Simulation summary

Formula	System	Method	Remark	Result
*CH₃CH(CH₃)CH₃ → *CH₃C(CH₃)CH₃ + *H on t-WSi₂(112) (tetragonal phase, Si-terminated)	-	RPBE//rev-vdW-DF2	not checked against measurements	reaction energy at infinite separation of the adsorbed species -0.57 eV
hydroxylated alpha-Al₂O₃ (0001) surface with 15.3 bridging OH groups per square nanometre	reaction O-H* + O-AlMe(OiPr)* → (O)2Al(OiPr)* + CH4 (later ligand exchange; following O-H* + AlMe2(OiPr) → O-AlMe(OiPr)* + CH4; the grafted Al is bonded to one O and one OH of the surface), 1.37 nm² supercell	r²SCAN+rVV10	not checked against measurements	ΔE_rxn (separated products) -0.50 eV; pre-desorption reaction energy (to adsorbed products) -0.72 eV; energy cost of desorbing the gaseous product from the surface 0.22 eV
hydroxylated anatase TiO₂(001) with 4.7 μ1-OH per nm²	etch step *Ti + *OH + HF(g) + HF(g) → *Ti-F + HF(g) + H2O(g) (HF turning OH into H2O, with a second HF as the proton's relay), 1.28 nm² supercell	r²SCAN+rVV10	not checked against measurements; other bonds change too	overall reaction energy, separated reactants to separated products -0.39 eV; energy change from the separated reactants to the products as adsorbed, desorption not included -1.32 eV; total desorption energy of both volatile products 0.93 eV
bare Mo(110) surface	reaction Mo(cht)(CO)3 → Mo(cht)(CO)2* + CO* (Mo(cht)(CO)3 = tricarbonyl(cycloheptatriene)molybdenum) at a full inhibitor layer of trimethoxy(propyl)silane (bound by Si(nPr)(OMe)3 → SiC5H13O2* + CH2O* + ½ H2; 2.0 per nm²), less one molecule per cell,, surface cell area 1.54 nm²	optB88-vdW//r²SCAN+rVV10	not checked against measurements; the inhibitors move aside, over an unknown barrier	reaction energy with the products still adsorbed, referenced to the separated reactants -5.20 eV
F/NH-terminated a-Si₃N₄ (4.3 F/nm², 4.3 NH/nm²)	etch step (*N)SiF3 + FNO(g) → *N(NO) + SiF4(g) (FNO breaking the last Si-N back bond; once the site has reacted with 2 HF), initial coordination shell of the reacting Si: 3 F at 1.57, 1.58 and 1.58 Å plus 1 N at 1.67 Å, scissile bond 1.67 Å, supercell area 1.16 nm²	RPBE//r²SCAN+rVV10	not checked against measurements; its edge-sharing tetrahedra may be unusually reactive; one patch of a glass that a learned potential made; one site of one small amorphous model; the surface is metastable, as it has a lower form	overall reaction energy (isolated reactants to isolated products) -0.83 eV; energy of reaction from infinitely separated reactants to surface-bound products prior to desorption -0.72 eV; energy required to desorb the volatile reaction product -0.11 eV
the reaction RuO(dmbd)* → Ru(dmbd)* + O* on Ru(10-11)	dmbd: 2,3-dimethylbutadiene	rev-vdW-DF2	this method puts whole depositions too far uphill	reaction energy at infinite separation of the adsorbed species -0.23 eV
elementary step C₂H₂* + * → CHC* + H* on CoSi₂(111) with Si termination	-	rev-vdW-DF2	not checked against measurements	reaction energy at infinite separation of the adsorbed species 0.89 eV
*MoO(OH) → *MoO₂ + *H on t-MoSi₂(112) (tetragonal phase, Si-terminated)	-	optB88-vdW//rev-vdW-DF2	this method puts whole depositions too far uphill	reaction energy at infinite separation of the adsorbed species -0.71 eV
the reaction cyclo[CH(SiH3)CHCHCHCH]* → (Cp)* + SiH3* on Ni-terminated δ-Ni2Si(100) (axes b < a < c)	-	RPBE//rev-vdW-DF2	not checked against measurements	reaction energy at infinite separation of the adsorbed species -0.24 eV
fluorinated wurtzite ZnO(10-10), with 11.9 F per nm²	ligand transfer F* + AlCl3 → Cl* + AlFCl2, which hands Cl to a top Zn atom (originally bonded to 4 F and 1 O), 1.34 nm² cell	rev-vdW-DF2//r²SCAN+rVV10	not checked against measurements; other bonds change too; the surface is metastable, as it has a lower form	overall reaction energy, separated reactants to separated products -0.77 eV; energy change from the separated reactants to the products as adsorbed, desorption not included -3.16 eV; desorption energy of the gaseous reaction product 2.39 eV
dissociation of Al(CH₃CH(CH₂)CH₃)(CH₃)* into Al(CH₃)* and CH₃CH(CH₂)CH₃* on Al-terminated Al₃Ti(110)	-	r²SCAN+rVV10//rev-vdW-DF2	this method puts whole depositions too far uphill	reaction energy at infinite separation of the adsorbed species 0.05 eV
bare Cu(111) surface	reaction Zr(NMe2)4 → C8H23N4Zr* + H* (by C-H scission; Zr(NMe2)4 = tetrakis(dimethylamido)zirconium), surface cell area 0.88 nm²	optB88-vdW//r²SCAN+rVV10	not checked against measurements	adsorbed-product state energy with respect to the isolated reactants (with annealing of the surface) -1.11 eV
glassy InGaZnO₄	reaction Zn-O + HF → Zn-F + H-O of one molecule with one Zn-O bond, for one 2.08 Å bond taken as typical, with O (coordinated to 3 Zn and 1 In, at 86°, 110° and 116° to the bond) displaced from the attacked Zn (5-fold coordinated by O)	PBE0-D3(BJ) on r²SCAN+rVV10 geometries	the same calculation in r2SCAN+rVV10 missed its lab check on reaction energies; a learned potential made the glass; other bonds change too; the search is unsure in glasses with a metal; the molecule falls apart with no barrier	reaction energy relative to the gas-phase molecule and the pristine glass (negative = exothermic) -0.36 eV
Cu₂O(100) with 5.6×10¹⁴ cm⁻² bridging OH (copper native oxide model)	reaction Ru(C6H6)(chd) → C12H13Ru* + H* (by C-H scission, and then H2O leaves to the gas, taking the surface's OH with it; Ru(C6H6)(chd) = (benzene)(1,3-cyclohexadiene)ruthenium), surface cell area 1.43 nm²	rev-vdW-DF2//r²SCAN+rVV10	not checked against measurements	adsorbed-product state energy with respect to the isolated reactants (with annealing of the surface) -0.64 eV; overall reaction energy, separated reactants to separated products (annealed surface) -0.03 eV; reaction energy for desorption of the gaseous product 0.61 eV
the reaction Al(C2H5)(acac)* → Al(C2H5)* + acac* on Al-terminated RuAl(100)	acac: acetylacetonate	rev-vdW-DF2	this method puts whole depositions too far uphill	reaction energy at infinite separation of the adsorbed species 1.93 eV
the reaction CH3O* → CH3* + O* on Si-terminated TaSi2(10-12)	-	RPBE//rev-vdW-DF2	not checked against measurements; the surface itself rearranges	reaction energy at infinite separation of the adsorbed species -1.10 eV
amorphous Ta₂O₅ surface bearing 4.7 OH groups per nm²	reaction RuCp2 → Ru(C5H5)* + C5H5* (RuCp2 = bis(cyclopentadienyl)ruthenium), surface cell area 1.27 nm²	rev-vdW-DF2//r²SCAN+rVV10	not checked against measurements; one patch of a glass that a learned potential made; the slab has a lower form	reaction energy with the products still adsorbed, referenced to the separated reactants 1.17 eV
Nb(110) at a terrace loading of 0.8 F/nm²	etch step *NbOF + *F → NbOF2(g) (the Nb is an adatom, and takes F from the terrace), 1.23 nm² supercell	RPBE//r²SCAN+rVV10	not checked against measurements; the open-shell product is less sure	ΔE_rxn (to separated products) 3.01 eV; desorption energy of the gaseous reaction product 2.48 eV
reaction Ti(N(CH3)2)2(Cp)* → Ti(N(CH3)2)(Cp)* + N(CH3)2* on Al-terminated γ-TiAl(110)	-	rev-vdW-DF2	this method puts whole depositions too far uphill	reaction energy at infinite separation of the adsorbed species -0.30 eV
native cobalt oxide, modelled as wurtzite CoO(0001) with 5.7 bridging OH/nm²	reaction O-H* + MoOF4 → O-MoF4(OH)*, surface cell area 1.40 nm²	rev-vdW-DF2//r²SCAN+rVV10	not checked against measurements; its electronic state is in doubt; other bonds change too; this method nearly closes the oxide's gap	adsorbed-product state energy with respect to the isolated reactants (with annealing of the surface) -1.51 eV
amorphous SiO₂ surface bearing 4.1 OH groups per nm²	reaction [C2H3O2]* + MoCl5 → Cl* + [C2H3O2]MoCl4 at a full inhibitor layer of acetic acid (bound by AcOH + OH* → C2H3O2* + H2O; 3.4 per nm²), less one molecule per cell,, surface cell area 1.45 nm²	optB88-vdW//r²SCAN+rVV10	not checked against measurements; one patch of a glass that a learned potential made; the slab has a lower form	reaction energy with the products still adsorbed, referenced to the separated reactants -0.97 eV; overall reaction energy, separated reactants to separated products 0.04 eV
dissociation of adsorbed CH₂C(CH)C(CH₂)CH₂ into adsorbed CH₂C(CH₂)C(CH)CH and adsorbed H on the Ru/Si-terminated (110) surface of CsCl-type RuSi	-	optB88-vdW//rev-vdW-DF2	not checked against measurements; the surface itself rearranges	reaction energy at infinite separation of the adsorbed species 0.01 eV
glassy La₂Si₂O₇	reaction La-O + HF → La-F + H-O of one molecule with one La-O bond, at one 2.38 Å bond chosen for a low-lying TS, where the attacked La has 6 O neighbors and the leaving O has 1 Si and 2 La, at 105° and 138° to the bond	PBE0-D3(BJ) on r²SCAN+rVV10 geometries	the same calculation in r2SCAN+rVV10 missed its lab check on reaction energies; a learned potential made the glass; other bonds change too; the search is unsure in glasses with a metal; the molecule falls apart with no barrier; the attacked bond doesn't fully break	reaction energy relative to the gas-phase molecule and the pristine glass (negative = exothermic) -1.64 eV
reaction Ir(acac)3* + O* → Ir(acac)2* + CH3C(O)2CHC(CH3)O* on Ir(211)	acac: acetylacetonate	RPBE//rev-vdW-DF2	this method puts whole depositions too far uphill	reaction energy at infinite separation of the adsorbed species -1.14 eV
the reaction CH3CHCH2* → CH3CHCH* + H* on Rh(111)	-	rev-vdW-DF2	not checked against measurements	reaction energy at infinite separation of the adsorbed species -0.14 eV
Si(001)-(2×1):H with one Ga atom immediately below the reaction site, which is itself not part of the H coverage	reaction Cl* + H* → HCl(g) (recombinative desorption) at the two atoms of one dimer (Si-Cl and Si-H), 2.36 nm² supercell	RPBE//r²SCAN+rVV10	not checked against measurements	ΔE_rxn (separated products) 1.97 eV; pre-desorption reaction energy (to adsorbed products) 2.02 eV; energy cost of desorbing the gaseous product from the surface -0.06 eV
reaction Ni(iPr-amd)2* → Ni(CH3CH(CH2)NC(CH3)NCH(CH3)CH3)(iPr-amd)* + H* on Al/Ni-terminated NiAl(110)	iPr-amd: N,N'-diisopropylacetamidinate	rev-vdW-DF2	this method puts whole depositions too far uphill	reaction energy at infinite separation of the adsorbed species -0.84 eV
CH₃CH₂CHC* → CH₃CHCHC* + H* on W(110)	-	rev-vdW-DF2	not checked against measurements	reaction energy at infinite separation of the adsorbed species -0.56 eV
bare (001) face of TiSi₂ in the C54 structure (Strukturbericht notation)	reaction C2H3O2* → C2H3O* + O* at a full inhibitor layer of acetic acid (bound by AcOH → C2H3O2* + H*; 3.2 per nm²), surface cell area 1.57 nm²	rev-vdW-DF2//r²SCAN+rVV10	r2SCAN+rVV10 missed its lab check on layers' densities and losses; the products may lie far above their lowest places; the slab has a lower form	energy of reaction to the adsorbed products 0.11 eV
amorphous HfO₂ surface bearing 6.7 OH groups per nm²	reaction O-H* + InMe3 → O-InMe2* + CH4 (InMe3 = trimethylindium), surface cell area 1.19 nm²	r²SCAN+rVV10	not checked against measurements; one patch of a glass that a learned potential made	reaction energy with the products still adsorbed, referenced to the separated reactants -2.03 eV; overall reaction energy, separated reactants to separated products -1.91 eV; reaction energy for desorption of the gaseous product 0.12 eV
reaction TaI* + H* → Ta* + HI* on N-terminated ε-TaN(10-11)	-	r²SCAN+rVV10//rev-vdW-DF2	this method puts whole depositions too far uphill	reaction energy at infinite separation of the adsorbed species 3.03 eV
elementary step CH₃CCH₂* + * → CH₃CCH* + H* on θ-CuAl₂(001) with Al termination	-	RPBE//rev-vdW-DF2	not checked against measurements	reaction energy at infinite separation of the adsorbed species 0.51 eV